1. Co₂Pt, (001) slab, roughly 11 Å in thickness, outermost Co sites occupied by Rh: r2SCAN largest single-site spin moment (m_max) 2.097 μB
2. (1 0 0) orthorhombic Ba₂Cu₃O₅ surface (Cmmm, orthorhombic), thickness t = 7.9 Å: r2SCAN mean nearest-neighbor separation 2.005 Å, film thickness (nucleus to nucleus) 6.424 Å, minimum interatomic distance 1.796 Å
3. NbNi8, (100) film, about 11 Å thick ({110} on the underlying cubic axes), with Pd for the outermost Ni: HSE06 magnetic moment per atom 0.39 μB per atom
4. cubic Mo₂O₇Y₂ (Fd-3m, cubic), Sr substitutional on Y (SrY), substitution level 1/8: BEEF-vdW electronic DOS in a window of about ±0.4 eV centered on the Fermi energy 0.293 states/eV per atom, spin polarisation near the Fermi level 96.90 %, net spin magnetic moment per cell 15 μB, largest single-site spin moment (m_max) 1.723 μB